{"compound": "half-monolayer (2×1) phase of O in triply coordinated sites on Mo(110)", "system": "Cl atom (bonded to Al) of intact adsorbed AlCl3, surface coverage 0.89 nm⁻²", "method": "r2SCAN ΔSCF on r2SCAN+rVV10 geometries", "remark": "its lab check passed, but had no case like this; at best metastable, as a reacted form is lower", "Cl 2p3/2 BE (vs. E_F, one-point calibration to experiment) [eV]": 199.45}
{"compound": "hydroxylated α-cristobalite SiO2(101) (single silanols, 4.9 OH/nm²)", "system": "Cl atom (in Cl3Zr; bonded to Zr; accepting an H bond from O; one of 3 alike) of the adsorbed product of the step O-SiMe3* + ZrCl4 → O-ZrCl3* + SiMe3Cl (earlier: SiMe3(NMe2) binds at O-H and loses NMe2 as HNMe2), surface coverage 0.61 nm⁻²", "method": "r2SCAN ΔSCF on r2SCAN+rVV10 geometries", "remark": "its lab check passed, but had no case like this; the product may have lower forms", "chlorine 2p3/2 ionisation energy referred to the adsorbate-free surface's vacuum level after calibration against a single measured line [eV]": 204.75}
{"compound": "Si(100)-(2×1), with one Cl on each dimer atom", "system": "surface Cl atom (bonded to Al of the adsorbate; 2.8 Å above the adsorbate-free surface's top heavy atom) beside reacted AlEt3 (split into C4H10AlCl (with Cl from the slab, with no bond to the surface) and C2H5 (on Si)), coverage 0.85 per nm²", "method": "r2SCAN ΔSCF on r2SCAN+rVV10 geometries", "remark": "its lab check passed, but had no case like this; other products may be lower", "chlorine 2p3/2 ionisation energy referred to the adsorbate-free surface's vacuum level after calibration against a single measured line [eV]": 203.96}
{"compound": "Ru(0001), with a full layer of H in fcc hollows", "system": "Cl atom (bonded to 3 Ru of the surface) of reacted Cl2 (split into 2 × Cl (on Ru)), coverage 0.99 per nm²", "method": "PBEsol ΔSCF on r2SCAN+rVV10 geometries", "remark": "other products may be lower", "Cl 2p3/2 BE (vs. E_F, one-point calibration to experiment) [eV]": 198.77}
{"compound": "monoclinic HfO2(001) after fluorination, with 7.6 F atoms/nm² in bridge sites", "system": "Cl atom (bonded to Mo) of intact adsorbed MoO2Cl2, surface coverage 0.95 nm⁻²", "method": "HSE06 ΔSCF on r2SCAN+rVV10 geometries", "remark": "its lab check passed, but had no case like this; one of several forms of this termination; the surface is metastable, as it has a lower form; partly dissociated, with a bond stretched by over 18%", "chlorine 2p3/2 ionisation energy referred to the adsorbate-free surface's vacuum level after calibration against a single measured line [eV]": 205.06}
{"compound": "bare Ir(111) slab", "system": "Cl atom (bonded to 3 Ir of the surface) of reacted WCl6 (split into Cl5W (on Ir) and Cl (on Ir)), surface coverage 0.98 nm⁻²", "method": "PBEsol ΔSCF on r2SCAN+rVV10 geometries", "remark": "its lab check passed, but had no case like this; other products may be lower", "Cl 2p3/2 BE (vs. E_F, one-point calibration to experiment) [eV]": 198.79}
{"compound": "a-Al2O3 (7.2 F/nm²)", "system": "Cl atom (bonded to Ta; Cl-Ta 2.33 Å) of intact adsorbed TaCl5, surface coverage 0.90 nm⁻²", "method": "HSE06 ΔSCF on r2SCAN+rVV10 geometries", "remark": "its lab check passed, but had no case like this; one small patch, and a learned potential made the glass; the surface is metastable, as it has a lower form; a bond of the surface opens", "chlorine 2p3/2 ionisation energy referred to the adsorbate-free surface's vacuum level after calibration against a single measured line [eV]": 204.80}